Simulation summary

Crystal  Symmetry  Case  Functional  Remark  Result
C14H16Cu2N8S4  P-1  at 2 GPa  HSE06+D3(BJ)  doubtful: the cell isn't fully relaxed  largest spin moment on one atom 0.592 μB
ordered W0.625Mo0.375  P4/mmm  -  HSEsol  -  shear modulus (Hill average) 164.4 GPa; Young's modulus (Hill average) 423.1 GPa; elastic constant C11 599.5 GPa; elastic constant C12 191.9 GPa; elastic constant C13 198.7 GPa; elastic constant C33 595.1 GPa
B4Co2Mn  Immm  -  PET-OMat-S (machine-learned potential)  without LO-TO splitting  highest zone-center phonon 908 cm⁻¹
CuNiPt4W2  P4/nmm  -  MACE-MPA-0 (machine-learned potential)  -  volume 14 Å³ per atom